First-principles data

Formula  Symmetry  System  Functional  Remark  Result
diffusion of the interstitial C along the coincidence interface of Si-terminated CoSi2(111) with N-terminated WC-type TaN(0001)  -  commensurate 7:12 interface supercell, rotated 10.9°, TaN strained -2.2%/-2.2%  DFT (r2SCAN)  this method missed its lab check; an idealized interface; the defect's lowest form includes an antisite, and might come apart; some host atoms leave their sites in the lowest form; a lower structure may exist; the clean interface may be only metastable  migration barrier along the easiest direction, referenced to bulk 1.71 eV; migration barrier in the easiest direction minus the bulk's, plus the segregation energy -0.74 eV
InAlP2  P-4m2  platinum atom occupying an indium lattice site  r²SCAN with HSE06 band edges  -  0–0 transition energy for electron capture starting from charge state 0 1.14 eV; relaxation energy for electron capture in charge state 0 0.20 eV; ⟨ħω⟩ (e⁻ capture, initial q = 0) 36 meV; lower-bound estimate of the Huang–Rhys parameter S for electron trapping in charge state 0 5.5; classical electron capture barrier ΔE_b (initial charge 0) 1.13 eV; emission linewidth at room temperature for electron capture by the 0 charge state 0.26 eV
tetragonal barium metatitanate  P4mm  rhodium atom occupying a barium lattice site  DD-RSH-CAM  the perfect host is probably unstable at 0 K; less sure for a partly filled d or f shell  ε(−/0) − E_v 3.25 eV; E_c − ε(−/0) 1.06 eV
4H-carborundum  -  complex formed by a vanadium atom occupying a silicon lattice site and a fluorine atom occupying a carbon lattice site, 4H polytype, charge +3, spin 1/2, on the quasi-cubic site of C and the quasi-cubic site of Si, about C1 symmetry, nucleus: C with 3 Si at 1.86 to 1.89 Å and 1 V at 1.91 Å, 1.91 Å from the atom with the most spin  hybrid DFT (HSE06)  -  principal ¹³C hyperfine coupling constant of smallest magnitude -12.0 MHz; ¹³C hyperfine principal value A_2 (intermediate in magnitude) -16.3 MHz; principal ¹³C hyperfine coupling constant of largest magnitude -18.5 MHz; core-polarization correction to the ¹³C Fermi-contact hyperfine coupling 2.84 MHz
cobalt monosilicide  P2_13  B20 structure, relaxed tension in the [111] direction  DFT (r2SCAN)  not checked against measurements  engineering strain corresponding to the ideal tensile strength 25 %
short-circuited capacitor of tetragonal P4mm PbTiO3(001) with Co-terminated CoAl(001) electrodes  -  16 cation layers, TiO2 below, PbO above, CsCl-type CoAl lattice-matched to the film, abrupt interfaces, monodomain  PBEsol on r²SCAN+rVV10 geometries  not checked against measurements  energy difference between the two polarisation directions (upward minus downward) 0.37 J/m²
amorphous mixed oxide of indium, gallium and zinc in the atomic proportions 2:1:1  -  In atom (bonded to 6 O at 2.08 to 2.28 Å), quenched sample no. 8, free of defects  DFT (r2SCAN)  such values missed their lab check, which had only other elements; a learned potential made the glass  ¹¹⁵In nuclear quadrupole coupling constant (C_Q) 106 MHz; electric-field-gradient (EFG) asymmetry η 0.62
MgZn7Se8  F-43m  nitrogen in an interstitial position, ordered alloy  hybrid DFT (HSE06)  a lower state may be missing; this method missed its lab check  highest thermodynamically stable charge state 1 e; lower limit of the stable charge states -1 e
peracetic acid oxidation of the Si–C bond of the low-k organosilicate model cluster Si(OSiH3)(OH)2–CH3 in water  -  with 3 extra water molecules treated explicitly, 1 mol L⁻¹ etchant, oxidation via a multistep mechanism  ωB97M-V/C-PCM//B3LYP-D4  this method missed its lab check; probably too high, as this functional overestimates saddles with a long O-O bond  Gibbs energy of the second transition state relative to the separated reactants (C-O forms, Si-C breaks, O-O breaks and 3 H transfers, 25 °C) 168.9 kJ/mol
H-terminated Ge(100)-(2×1) (one H per dimer atom)  -  band of the antisymmetric C-H stretch of CH3 bonded to N (the higher in wavenumber of 2 such; 3 modes per cell) at the reacting site after the step Ge-H* + Hf(NMe2)4 → Ge-Hf(NMe2)3* + HNMe2, 1.3 nm² supercell  r²SCAN+rVV10  not checked against measurements; the product may have lower forms  per-cell infrared absorption intensity for light polarized normal to the surface 5.1 km/mol
beta-trisilicon tetranitride  -  complex formed by a magnesium atom occupying a silicon lattice site and a germanium atom occupying a silicon lattice site, charge -1, spin 1/2, about Cs symmetry, nucleus: N with 3 Si at 1.74 to 1.77 Å, 2.85 Å from the atom with the most spin, mean of 2 alike  r²SCAN on HSE06 geometries  -  ¹⁴N nuclear quadrupole coupling constant -1.48 MHz; site spin magnetisation (Voronoi-cell integration) 0.086 electrons
InAs(110) surface without adsorbates  -  reaction H2O → OH* + H* (dissociative adsorption), surface cell area 1.57 nm²  HSE06-D3(BJ)//r²SCAN+rVV10  not checked against measurements  binding energy before reaction (negative if bound) -0.82 eV; E(product) − E(separated reactants) 0.30 eV; ΔE_rxn from the separated reactants to the product, at the most favourable site found -0.05 eV